Simulation summary

Crystal	Functional	Remark	Standard deviation over sites of the lowest single-hop barrier (charge +1, the proton moves to another O) [eV]
amorphous indium gallium zinc oxide (In:Ga:Zn = 2:1:1 in atomic ratio) with interstitial hydrogen	DD-PBE0	a learned potential made the glass; not checked against measurements	0.28